{"formula": "cyclo[CCHCHCHCH]* on Rh(111)", "xc": "rev-vdW-DF2", "d(C_ads–Rh_surf), shortest [angstrom]": 2.06, "r_max(C–C), adsorbate-internal bonds [angstrom]": 1.48, "C–H bond length in the adsorbate [angstrom]": 1.09}
{"formula": "hydroxylated m-HfO₂(001) (7.6 bridging OH nm⁻²)", "case": "reaction O-H* + O-Hf(NMe2)3* → (O)2Hf(NMe2)2* + HNMe2 (later ligand exchange; following O-H* + Hf(NMe2)4 → O-Hf(NMe2)3* + HNMe2; the grafted Hf is bonded to two O and one OH of the surface), in-plane supercell area 1.06 nm²", "xc": "r2SCAN+rVV10", "zero-point vibrational energy correction to the barrier height [eV]": -0.13, "ZPE(separated products) − ZPE(initial state) [eV]": -0.04}
{"formula": "the gas-phase reaction Mg(acnac)2 → Mg(acnac) + acnac", "case": "acnac: 4-methylamino-3-penten-2-onato", "xc": "CCSD(T)//PBE0-D3(BJ)", "remark": "not checked against measurements", "BDE_298 [kJ/mol]": 494.7}
{"formula": "Cu(111) bearing 1.1 terrace I per nm²", "case": "etch step *CuI + *I → CuI2(g) (the Cu is an adatom, and takes I from the terrace), 0.88 nm² slab cell", "xc": "r2SCAN+rVV10", "remark": "not checked against measurements; the open-shell product is less sure", "max_(i<j) (E_j − E_i) along the reaction path, including desorption [eV]": 3.95}
{"formula": "am-InGaZnO₄", "case": "Ga atom (bonded to 4 O; 2.46 Å from the defect) at interstitial H (charge -1; as a hydroxyl; nearest metals Ga at 2.5 Å, Ga at 2.7 Å, In at 2.8 Å, Ga at 3.2 Å and Zn at 3.2 Å)", "xc": "r2SCAN", "remark": "such values missed their lab check; a learned potential made the glass; it may ionize in a larger cell; metals trap two of the electrons, and in HSE06 such forms are almost never as stable as charge +1; includes a lasting rearrangement of the glass", "⁷¹Ga QCC (C_Q) [MHz]": 14.3, "η (EFG)": 0.55}
{"formula": "gaseous GeFI⁻", "case": "doublet, anion of: fluoroiodogermylene", "xc": "ωB97X-D3(BJ)", "d(Ge–F) [angstrom]": 1.825, "d(Ge–I) [angstrom]": 2.699, "θ(F–Ge–I) [deg]": 97}
{"formula": "non-crystalline SiO₂ with 4.1 surface OH groups per square nanometer", "case": "reaction O-H* + SnCl4 → O-SnCl3* + HCl, cell footprint 1.45 nm², gas pressure set to 10 Pa", "xc": "transition-state theory on r2SCAN+rVV10", "remark": "this method missed its lab check on sticking probabilities; a lower path may exist; one patch of a glass that a learned potential made; the slab has a lower form", "activation energy of the reaction from the adsorbed state, from the local Arrhenius slope at 250 °C [eV]": 0.57, "log10(A / s⁻¹) for the reaction from the adsorbed state at 250 °C": 11.8, "log10[k(250 °C)/s⁻¹] for the adsorbed precursor state reacting": 6.3, "log10 of the backward rate constant (s⁻¹) at 250 °C": 11.5, "lg of the reactive collision probability at the surface at 250 °C": -4.3}
{"formula": "single gas-phase pair of neutral V and Ge atoms", "case": "lowest-lying state found, classical elastic scattering, repulsive part of the interaction, vs. relative kinetic energy", "xc": "scalar-relativistic ωB97M-V", "remark": "not checked against measurements", "MTCS at 100 eV [Å²]": 3.68, "MTCS at 300 eV [Å²]": 2.23, "MTCS at 1000 eV [Å²]": 1.12, "MTCS at 3000 eV [Å²]": 0.574}
{"formula": "unsupported 8-cation-layer Hf₀.₅Zr₀.₅O₂ (010) slab cleaved from the antipolar Pbca phase", "case": "10.0 x 5.2 x 5.1 Å reference cell for hkl, interleaved Hf and Zr planes, uncovered surfaces", "xc": "r2SCAN+rVV10", "remark": "this method missed its lab check", "relative change in interlayer spacing from the bulk value for cation layers 1 and 2 (layer 1 at the face with the higher vacuum level) [%]": -3.9, "relative change in interlayer spacing from the bulk value for cation layers 2 and 3 (layer 1 at the face with the higher vacuum level) [%]": 0.5, "relative change in interlayer spacing from the bulk value for cation layers 3 and 4 (layer 1 at the face with the higher vacuum level) [%]": 0.1, "relative change in interlayer spacing from the bulk value for cation layers 4 and 5 (layer 1 at the face with the higher vacuum level) [%]": 0.1, "relative change in interlayer spacing from the bulk value for cation layers 5 and 6 (layer 1 at the face with the higher vacuum level) [%]": -0.2, "relative change in interlayer spacing from the bulk value for cation layers 6 and 7 (layer 1 at the face with the higher vacuum level) [%]": 0.8}
{"formula": "otherwise clean Ge(001)-2×1 at ε∥ = −3.0%", "case": "reaction Cl* + H* → HCl(g) (recombinative desorption) at neighbouring atoms of two dimers in one row (Ge-Cl and Ge-H), in-plane supercell area 2.41 nm²", "xc": "rev-vdW-DF2//r2SCAN+rVV10", "remark": "not checked against measurements; a state with two lone dangling bonds may have a lower, spin-polarized form", "E_rxn to fully separated products [eV]": 1.39, "energy of reaction to the adsorbed products (desorption not included) [eV]": 1.06, "desorption energy E_des (gaseous product) [eV]": 0.34}
{"formula": "Ge(001)-(2×1)-Cl surface", "case": "reaction SiH4(g) + Cl* → H* + SiH3Cl(g) (exchange with a surface group; the two bonds swap partners) at a surface Sn atom next to Ge, in-plane supercell area 2.56 nm²", "xc": "RPBE//r2SCAN+rVV10", "remark": "not checked against measurements", "adsorption energy before reaction (negative if bound) [eV]": 0.34, "reaction energy from separated reactants to separated products [eV]": -0.15, "reaction energy excluding product desorption (separated reactants to adsorbed products) [eV]": 0.69, "desorption energy E_des (gaseous product) [eV]": -0.84}
{"formula": "vanadium–vacancy pair, with V substituting for W and the vacancy on the S sublattice, in free-standing single-layer 2H-WS₂", "xc": "rev-vdW-DF2", "favoured charge state q for E_F in the middle of the gap [e]": -1}